Calculated properties

compound & space group & system & theory & remark & result \\
\hline
CuSn$_{4}$ & Ccce, #68 & +1.5% (010) biaxial strain & PBE & - & average in-plane stress (tensile positive) 1.165 GPa \\
TaNbC2 & P-6m2 & -1.6% biaxial strain in the (0001) plane & PET-OMat-S (machine-learned potential) & - & lowest ω$_{opt}$(Γ) (< 0 if imaginary) 130.8 cm-1 \\
pyrochlore Pb$_{2}$Nb$_{2}$O$_{7}$ & - & -1.6% (001) biaxial strain & r2SCAN & - & calculated smallest valence-to-conduction band gap at the same k-point 1.185 eV \\
Sb$_{2}$S$_{3}$ & - & 2D sheet, under an in-plane biaxial strain of +1.6% & PBE & doubtful & direction-averaged hole mass m$_{h}$ (harmonic mean) 0.486 m_e \\